Task: estimate the r²SCAN result for B2 LuIr (space group Pm-3m).
Answer: real part of the relative permittivity at 633 nm -11 and imaginary relative permittivity (2nk) at 633 nm 10

Task: estimate the r²SCAN result for Ca8P5Se (space group I-4).
Answer: real part of the relative permittivity at 633 nm 7.0 and imaginary relative permittivity (2nk) at 633 nm 0.14